Computed values

compound; space group; system; method; remark; result
cubic Y2O3; Ia-3; Ge–N defect pair (Ge_Y–N_O), charge +1, spin 1/2, on the Y site with 6 O at a mean 2.28 Å, about C1 symmetry, nucleus: O with 1 Ge at 1.83 Å and 3 Y at 2.38 to 2.48 Å, 2.84 Å from the atom with the most spin; HSE06; -; "¹⁷O Fermi contact term -5.46 MHz; anisotropic part b of the ¹⁷O hyperfine interaction (A∥ = a_iso + 2b) -3.77 MHz; nuclear quadrupole coupling constant of ¹⁷O -5.02 MHz; EFG asymmetry parameter η 0.18; ∫(ρ↑ − ρ↓) dV over the atom's Voronoi cell 0.020 electrons; spin-up minus spin-down s occupation in the atom's PAW sphere 0.001 electrons"
monoclinic ZrO2; -; Cl–Y defect pair (Cl_O–Y_Zr), charge -1, spin 1/2, on the O site with 3 Zr at a mean 2.09 Å, about C1 symmetry, nucleus: O with 4 Zr at 2.12 to 2.34 Å, 2.12 Å from the atom with the most spin; DD-PBE0 on HSE06 geometries; -; "¹⁷O Fermi contact term 1.97 MHz; anisotropic part b of the ¹⁷O hyperfine interaction (A∥ = a_iso + 2b) -6.26 MHz; nuclear quadrupole coupling constant of ¹⁷O 0.19 MHz; ∫(ρ↑ − ρ↓) dV over the atom's Voronoi cell 0.069 electrons"
rutile TiO2; P42/mnm; Mn on Ti's site, charge +1, spin 2, about C1 symmetry, nucleus: O with 3 Ti at 1.94 to 1.99 Å, 4.13 Å from the atom with the most spin, mean of 4 alike; PBEsol on HSE06 geometries; a lower, rearranged state exists; "¹⁷O Fermi contact term -0.71 MHz; anisotropic part b of the ¹⁷O hyperfine interaction (A∥ = a_iso + 2b) -1.30 MHz; nuclear quadrupole coupling constant of ¹⁷O 0.89 MHz; ∫(ρ↑ − ρ↓) dV over the atom's Voronoi cell 0.031 electrons"
monoclinic HfO2; P2_1/c; C–Cu defect pair (C_O–Cu_i), charge 0, spin 1/2, on the O site with 4 Hf at a mean 2.20 Å, about C1 symmetry, nucleus: O with 1 Cu at 1.98 Å and 3 Hf at 2.11 to 2.20 Å, 3.04 Å from the atom with the most spin; PBEsol on HSE06 geometries; -; "¹⁷O Fermi contact term -3.57 MHz; anisotropic part b of the ¹⁷O hyperfine interaction (A∥ = a_iso + 2b) -3.94 MHz; nuclear quadrupole coupling constant of ¹⁷O -2.15 MHz; ∫(ρ↑ − ρ↓) dV over the atom's Voronoi cell 0.022 electrons"
B1 MgO; -; Mg-site Zr (Zr_Mg), charge 0, spin 1, about D4h symmetry, nucleus: O with 6 Mg at 2.08 to 2.12 Å, 4.73 Å from the atom with the most spin, mean of 8 alike; PBEsol on HSE06 geometries; a mean over unlike nuclei or directions; "¹⁷O Fermi contact term -3.81 MHz; anisotropic part b of the ¹⁷O hyperfine interaction (A∥ = a_iso + 2b) -0.12 MHz; nuclear quadrupole coupling constant of ¹⁷O 0.26 MHz; ∫(ρ↑ − ρ↓) dV over the atom's Voronoi cell 0.002 electrons"
corundum (Al2O3); -; interstitial Rh atom (Rh_i), charge +2, spin 1/2, about Ci symmetry, nucleus: O with 4 Al at 1.85 to 1.98 Å, 4.67 Å from the atom with the most spin, mean of 2 alike; HSE06; -; "¹⁷O Fermi contact term -3.54 MHz; anisotropic part b of the ¹⁷O hyperfine interaction (A∥ = a_iso + 2b) -0.73 MHz; nuclear quadrupole coupling constant of ¹⁷O 2.28 MHz; EFG asymmetry parameter η 0.65; ∫(ρ↑ − ρ↓) dV over the atom's Voronoi cell 0.004 electrons; net p-electron spin within the atom's projector augmented-wave sphere 0.003 electrons"
tetragonal SrTiO3; I4/mcm; Ru on Ti's site, charge -1, spin 1/2, about C4h symmetry, nucleus: O with 1 Ti at 1.89 Å, 1 Ru at 2.00 Å and 3 Sr at 2.68 to 2.85 Å, 2.0 Å from the atom with the most spin, mean of 4 alike; HSE06; some of the distortion may be the host's own; "¹⁷O Fermi contact term -0.77 MHz; anisotropic part b of the ¹⁷O hyperfine interaction (A∥ = a_iso + 2b) -6.90 MHz; nuclear quadrupole coupling constant of ¹⁷O -3.12 MHz; EFG asymmetry parameter η 0.27; ∫(ρ↑ − ρ↓) dV over the atom's Voronoi cell 0.048 electrons; net p-electron spin within the atom's projector augmented-wave sphere 0.029 electrons"
zircon-type HfSiO4; -; Hf-site Fe (Fe_Hf), charge -1, spin 5/2, about D2d symmetry, nucleus: O with 1 Si at 1.62 Å, 1 Fe at 2.07 Å and 1 Hf at 2.23 Å, 2.07 Å from the atom with the most spin, mean of 4 alike; DD-PBE0 on HSE06 geometries; -; "¹⁷O Fermi contact term -14.3 MHz; anisotropic part b of the ¹⁷O hyperfine interaction (A∥ = a_iso + 2b) -2.23 MHz; ∫(ρ↑ − ρ↓) dV over the atom's Voronoi cell 0.076 electrons"
bixbyite In2O3; Ia-3; Al–Mo defect pair (Al_In–Mo_In), charge +1, spin 1, on the In site with 6 O at a mean 2.18 Å and the In site with 6 O at a mean 2.19 Å, about C1 symmetry, nucleus: O with 1 Mo at 2.01 Å, 1 Al at 2.15 Å and 2 In at 2.25 to 2.28 Å, 2.01 Å from the atom with the most spin; HSE06; -; "¹⁷O Fermi contact term 1.24 MHz; anisotropic part b of the ¹⁷O hyperfine interaction (A∥ = a_iso + 2b) -3.24 MHz; ∫(ρ↑ − ρ↓) dV over the atom's Voronoi cell 0.039 electrons; net p-electron spin within the atom's projector augmented-wave sphere 0.003 electrons"
alpha-quartz SiO2; P3221; Tc on Si's site, charge +1, spin 1, about C2 symmetry, nucleus: O with 2 Si at 1.60 to 1.62 Å, 4.1 Å from the atom with the most spin, mean of 2 alike; HSE06; -; "¹⁷O Fermi contact term -0.82 MHz; anisotropic part b of the ¹⁷O hyperfine interaction (A∥ = a_iso + 2b) -0.32 MHz; nuclear quadrupole coupling constant of ¹⁷O -5.24 MHz; EFG asymmetry parameter η 0.21; ∫(ρ↑ − ρ↓) dV over the atom's Voronoi cell 0.002 electrons; net p-electron spin within the atom's projector augmented-wave sphere 0.002 electrons"
ZrHfO4; Pc; Ga–Ta defect pair (Ga_Hf–Ta_Hf), polar orthorhombic phase, Hf and Zr in alternate (001) planes, charge +1, spin 1/2, about C1 symmetry, nucleus: O with 2 Zr at 2.04 to 2.15 Å and 1 Hf at 2.14 Å, 2.83 Å from the atom with the most spin; DD-PBE0 on HSE06 geometries; a lower, rearranged state exists; "¹⁷O Fermi contact term -3.15 MHz; anisotropic part b of the ¹⁷O hyperfine interaction (A∥ = a_iso + 2b) -2.92 MHz; nuclear quadrupole coupling constant of ¹⁷O 2.09 MHz; ∫(ρ↑ − ρ↓) dV over the atom's Voronoi cell 0.014 electrons"
β-Ga2O3; -; Ga-site K (K_Ga), charge +2, spin 2, on the Ga site with 4 O at a mean 1.84 Å, about C1 symmetry, nucleus: O with 2 Ga at 1.87 to 1.96 Å and 1 K at 2.36 Å, 3.69 Å from the atom with the most spin; DD-PBE0 on HSE06 geometries; "a lower, rearranged state exists; the ground state is unsure"; "¹⁷O Fermi contact term -15.3 MHz; anisotropic part b of the ¹⁷O hyperfine interaction (A∥ = a_iso + 2b) -31.3 MHz; nuclear quadrupole coupling constant of ¹⁷O -13.2 MHz; ∫(ρ↑ − ρ↓) dV over the atom's Voronoi cell 0.824 electrons"
wurtzite ZnO; P63mc; Ag on Zn's site next to a vacancy of Zn, charge +1, spin 1, about C1 symmetry, nucleus: O with 3 Zn at 1.97 to 1.99 Å and 1 Ag at 2.25 Å, 6.25 Å from the atom with the most spin; PBEsol on HSE06 geometries; the ground state is unsure; "¹⁷O Fermi contact term -0.10 MHz; anisotropic part b of the ¹⁷O hyperfine interaction (A∥ = a_iso + 2b) -0.58 MHz; nuclear quadrupole coupling constant of ¹⁷O -2.87 MHz; ∫(ρ↑ − ρ↓) dV over the atom's Voronoi cell 0.011 electrons"
rutile SnO2; -; Sn-site Cr (Cr_Sn), charge +1, spin 1/2, about D2h symmetry, nucleus: O with 1 Cr at 1.90 Å and 2 Sn at 2.12 to 2.14 Å, 1.9 Å from the atom with the most spin, mean of 4 alike; r²SCAN on HSE06 geometries; "the ground state is unsure; in a test radical the isotropic part was over 25% off the all-electron value"; "¹⁷O Fermi contact term 5.16 MHz; anisotropic part b of the ¹⁷O hyperfine interaction (A∥ = a_iso + 2b) 8.67 MHz"
ZrSiO4; I41/amd; N on O's site next to Y on Zr's site, charge 0, spin 1, about Cs symmetry, nucleus: O with 1 Si at 1.62 Å, 1 Zr at 2.20 Å and 1 Y at 2.27 Å, 2.7 Å from the atom with the most spin; PBEsol on HSE06 geometries; -; "¹⁷O Fermi contact term -3.83 MHz; anisotropic part b of the ¹⁷O hyperfine interaction (A∥ = a_iso + 2b) -1.82 MHz; nuclear quadrupole coupling constant of ¹⁷O -2.72 MHz; ∫(ρ↑ − ρ↓) dV over the atom's Voronoi cell 0.025 electrons"